Simulation summary

Within DFT (r2SCAN), the vacancy–B complex (V$_{O}$–B$_{Mg}$) in MgO (charge +1, atom: B with 2 O at 1.43 Å and 3 Mg at 2.37 to 2.45 Å, part of the defect) is found to have a ground-state q$_{Bader}$(B) of 0.84 e.